We ran MACE-MPA-0 (machine-learned potential) on cubic ZrPt₄Sn in F4̄3m, #216 and found that its arithmetic mean of the Voigt and Reuss shear moduli is 49.55 GPa, its Young's modulus (Voigt–Reuss–Hill average) is 136.3 GPa, its C11 is 224.8 GPa, its C12 is 160.9 GPa, its C44 is 66.44 GPa and its Voigt-Reuss-Hill Poisson ratio ν_VRH is 0.375.
When hexagonal ZrRuGa in P6̄2m, #189 is calculated with PET-OMat-S (machine-learned potential), the arithmetic mean of the Voigt and Reuss shear moduli is 65.42 GPa, the Young's modulus (Voigt–Reuss–Hill average) is 173.0 GPa, the C11 is 248.5 GPa, the C12 is 107.2 GPa, the C13 is 142.1 GPa and the C33 is 184.2 GPa.
When monoclinic LaY₂Cu₃O₆ in C2/m, #12 is calculated with MACE-MPA-0+D3(BJ) (machine-learned potential), the arithmetic mean of the Voigt and Reuss shear moduli is 34.70 GPa, the Young's modulus (Voigt–Reuss–Hill average) is 94.91 GPa, the highest Gamma-point phonon wavenumber of the calculated cell is 652.9 cm^-1, the E_mix (ref. YCuO₂ and LaCuO₂, both R3̄m) is 5.638 meV atom⁻¹, the Voigt-Reuss-Hill Poisson ratio ν_VRH is 0.368 and the polycrystalline longitudinal sound velocity is 5.702 km s⁻¹.
When cubic MgY₃O in Pm3̄m, #221 is calculated with PET-OMAD-S (machine-learned potential), the arithmetic mean of the Voigt and Reuss shear moduli is 45.47 GPa, the Young's modulus (Voigt–Reuss–Hill average) is 112.8 GPa, the C11 is 115.9 GPa, the C12 is 50.35 GPa, the C44 is 56.62 GPa and the Voigt-Reuss-Hill Poisson ratio ν_VRH is 0.240.
When CsTl2NbTe4 in I-42m is calculated with PET-OMat-S+D3(BJ) (machine-learned potential), the arithmetic mean of the Voigt and Reuss shear moduli is 6.12 GPa, the Young's modulus (Voigt–Reuss–Hill average) is 16.29 GPa, the C11 is 38.99 GPa, the C12 is 8.50 GPa, the C13 is 5.48 GPa and the C33 is 29.33 GPa.
We ran PET-OMat-S (machine-learned potential) on Ga2AlBAs4 in P-42m and found that its arithmetic mean of the Voigt and Reuss shear moduli is 46.49 GPa, its Young's modulus (Voigt–Reuss–Hill average) is 115.2 GPa, its C11 is 121.5 GPa, its C12 is 50.13 GPa, its C13 is 50.84 GPa and its C33 is 115.2 GPa.
When rhombohedral Ba₂CdCu in R3m, #160 is calculated with MACE-MPA-0 (machine-learned potential), the arithmetic mean of the Voigt and Reuss shear moduli is 5.06 GPa, the Young's modulus (Voigt–Reuss–Hill average) is 12.92 GPa, the C11 is 22.69 GPa, the C12 is 9.11 GPa, the C13 is 4.08 GPa and the C33 is 12.55 GPa.
When orthorhombic Cr₂CuRuNi₂Ga₂ in C222, #21 is calculated with PET-OMat-S (machine-learned potential) (remark: not the ground state), the arithmetic mean of the Voigt and Reuss shear moduli is 61.91 GPa, the Young's modulus (Voigt–Reuss–Hill average) is 162.8 GPa, the Voigt-Reuss-Hill Poisson ratio ν_VRH is 0.315, the polycrystalline longitudinal sound velocity is 5.159 km s⁻¹, the transverse sound velocity vt of the polycrystalline aggregate is 2.683 km s⁻¹ and the ΘD (elastic) is 383.3 K.
When cubic Sr₄In₆O₁₂Te in I4̄3m, #217 is calculated with MACE-MPA-0 (machine-learned potential), the arithmetic mean of the Voigt and Reuss shear moduli is 7.08 GPa, the Young's modulus (Voigt–Reuss–Hill average) is 20.35 GPa, the C11 is 60.06 GPa, the C12 is 50.90 GPa, the C44 is 9.49 GPa and the Voigt-Reuss-Hill Poisson ratio ν_VRH is 0.437.
When K2MgGeSe2S2 in C2 is calculated with PET-MAD-S 1.6 (machine-learned potential), the arithmetic mean of the Voigt and Reuss shear moduli is 15.36 GPa, the Young's modulus (Voigt–Reuss–Hill average) is 38.48 GPa, the highest Gamma-point phonon wavenumber of the calculated cell is 373.5 cm^-1, the E_mix (ref. K₂MgGeSe₄ and K₂MgGeS₄, both I4̄2m) is 4.842 meV atom⁻¹, the Voigt-Reuss-Hill Poisson ratio ν_VRH is 0.252 and the polycrystalline longitudinal sound velocity is 3.794 km s⁻¹.
When PdTeO4 in C2/c is calculated with DFT (PBEsol), the arithmetic mean of the Voigt and Reuss shear moduli is 19.91 GPa, the Young's modulus (Voigt–Reuss–Hill average) is 49.63 GPa, the Voigt-Reuss-Hill Poisson ratio ν_VRH is 0.246, the polycrystalline longitudinal sound velocity is 3.400 km s⁻¹, the transverse sound velocity vt of the polycrystalline aggregate is 1.973 km s⁻¹ and the ΘD (elastic) is 258.0 K.
We ran PET-OMat-S (machine-learned potential) on In2CO in P-4m2 and found that its arithmetic mean of the Voigt and Reuss shear moduli is 47.72 GPa, its Young's modulus (Voigt–Reuss–Hill average) is 122.7 GPa, its C11 is 198.5 GPa, its C12 is 49.93 GPa, its C13 is 76.91 GPa and its C33 is 96.73 GPa.
When monoclinic SrO₄ in C2/c, #15 is calculated with MACE-MPA-0 (machine-learned potential) (remark: doubtful: it relaxed to a cell whose proportions differ from the given one's by over 8%), the arithmetic mean of the Voigt and Reuss shear moduli is 17.50 GPa, the Young's modulus (Voigt–Reuss–Hill average) is 47.19 GPa, the highest Gamma-point phonon wavenumber of the calculated cell is 1140 cm^-1, the Voigt-Reuss-Hill Poisson ratio ν_VRH is 0.348, the polycrystalline longitudinal sound velocity is 4.405 km s⁻¹ and the transverse sound velocity vt of the polycrystalline aggregate is 2.124 km s⁻¹.
When cubic HfFeIrGa in F4̄3m, #216 is calculated with MACE-MPA-0 (machine-learned potential), the arithmetic mean of the Voigt and Reuss shear moduli is 78.33 GPa, the Young's modulus (Voigt–Reuss–Hill average) is 205.7 GPa, the C11 is 249.4 GPa, the C12 is 150.7 GPa, the C44 is 106.7 GPa and the Voigt-Reuss-Hill Poisson ratio ν_VRH is 0.313.
When HfZrBr8 in P2 is calculated with rVV10, the arithmetic mean of the Voigt and Reuss shear moduli is 7.76 GPa, the Young's modulus (Voigt–Reuss–Hill average) is 19.89 GPa, the highest Gamma-point phonon wavenumber of the calculated cell is 270.1 cm^-1, the E_mix (ref. ZrBr₄ and HfBr₄, both P2/c) is -0.083 meV atom⁻¹ and the Voigt-Reuss-Hill Poisson ratio ν_VRH is 0.281.
When CaMgAg in I4mm is calculated with PET-OMat-S (machine-learned potential), the arithmetic mean of the Voigt and Reuss shear moduli is 17.85 GPa, the Young's modulus (Voigt–Reuss–Hill average) is 46.56 GPa, the C11 is 60.06 GPa, the C12 is 30.70 GPa, the C13 is 31.90 GPa and the C33 is 49.06 GPa.
When tetragonal Zr₂ZnGa in P4/mmm, #123 is calculated with MACE-MPA-0 (machine-learned potential), the arithmetic mean of the Voigt and Reuss shear moduli is 44.10 GPa, the Young's modulus (Voigt–Reuss–Hill average) is 115.7 GPa, the C11 is 135.1 GPa, the C12 is 75.83 GPa, the C13 is 87.99 GPa and the C33 is 157.3 GPa.
We ran DFT (PBEsol) on monoclinic SrGe₄O₉ in C2, #5 and found that its arithmetic mean of the Voigt and Reuss shear moduli is 49.47 GPa, its Young's modulus (Voigt–Reuss–Hill average) is 130.6 GPa, its Voigt-Reuss-Hill Poisson ratio ν_VRH is 0.320, its polycrystalline longitudinal sound velocity is 6.146 km s⁻¹ and its transverse sound velocity vt of the polycrystalline aggregate is 3.164 km s⁻¹.
We ran r2SCAN meta-GGA on scheelite-type SrMoO₄ and found that its arithmetic mean of the Voigt and Reuss shear moduli is 35.78 GPa, its Young's modulus (Voigt–Reuss–Hill average) is 92.32 GPa, its C11 is 123.3 GPa, its C12 is 62.04 GPa, its C13 is 46.30 GPa and its C33 is 108.5 GPa. In experiments on it, the shear modulus is 33.4 GPa (Hill average from single-crystal elastic constants, ultrasonic pulse), the Young's modulus is 87 GPa, the C11 is 115.4 GPa (tetragonal), the C12 is 59.9 GPa (tetragonal), the C13 is 48 GPa (tetragonal, single crystal, 298 K) and the C33 is 104.2 GPa (tetragonal).
When HfTiBS in R3m is calculated with MACE-MPA-0 (machine-learned potential), the arithmetic mean of the Voigt and Reuss shear moduli is 88.45 GPa, the Young's modulus (Voigt–Reuss–Hill average) is 220.7 GPa, the C11 is 259.8 GPa, the C12 is 84.80 GPa, the C13 is 86.09 GPa and the C33 is 278.0 GPa.
We ran DFT (PBEsol) on orthorhombic Na₂HgCl₄ in Cmmm, #65 and found that its arithmetic mean of the Voigt and Reuss shear moduli is 9.14 GPa, its Young's modulus (Voigt–Reuss–Hill average) is 23.23 GPa, its highest Gamma-point phonon wavenumber of the calculated cell is 205.6 cm^-1, its Voigt-Reuss-Hill Poisson ratio ν_VRH is 0.271, its polycrystalline longitudinal sound velocity is 2.822 km s⁻¹ and its transverse sound velocity vt of the polycrystalline aggregate is 1.581 km s⁻¹.
When trigonal Hg₄SSe₂Te in P3m1, #156 is calculated with PET-OMat-S (machine-learned potential), the arithmetic mean of the Voigt and Reuss shear moduli is 13.59 GPa, the Young's modulus (Voigt–Reuss–Hill average) is 36.57 GPa, the C11 is 57.08 GPa, the C12 is 32.39 GPa, the C13 is 26.73 GPa and the C33 is 70.30 GPa.
We ran HSE06 hybrid DFT on tetragonal Y₃Fe₂Cd in P4/mmm, #123 (remark: doubtful) and found that its arithmetic mean of the Voigt and Reuss shear moduli is 34.66 GPa, its Young's modulus (Voigt–Reuss–Hill average) is 86.75 GPa, its C11 is 87.47 GPa, its C12 is 48.37 GPa, its C13 is 42.46 GPa and its C33 is 82.71 GPa.
When monoclinic Mg₂Hg₄TeSe₅ in Cm, #8 is calculated with PET-OMat-S (machine-learned potential), the arithmetic mean of the Voigt and Reuss shear moduli is 14.11 GPa, the Young's modulus (Voigt–Reuss–Hill average) is 37.92 GPa, the highest Gamma-point phonon wavenumber of the calculated cell is 270.7 cm^-1, the E_mix (ref. MgHg₂Te₃ and MgHg₂Se₃, both Imm2) is 12.39 meV atom⁻¹, the Voigt-Reuss-Hill Poisson ratio ν_VRH is 0.344 and the polycrystalline longitudinal sound velocity is 3.084 km s⁻¹.